DFT results

Q: What does r2SCAN+SOC give for conduction-band electrons in Cu₃VSe₂S₂ in #35 (remark: The undoped crystal's own electrons and holes change the coefficient by 10 μV/K or more up to 10¹⁹ per cm³ at 900 K, and the second set's often at heavier doping and lower temperature too. Those values, of which some even have their sign reversed, hang on the gap, and on giving electrons and holes the same relaxation time. r2SCAN usually makes a gap too narrow. HSE06 gives these bands a gap of 1.77 eV)?
A: The thermopower S with 1e+18 carriers/cm³ at 600 K is -768 μV/K, the thermopower S with 1e+19 carriers/cm³ at 600 K is -572 μV/K, the thermopower S with 1e+20 carriers/cm³ at 600 K is -374 μV/K and the thermopower S with 1e+21 carriers/cm³ at 600 K is -186 μV/K.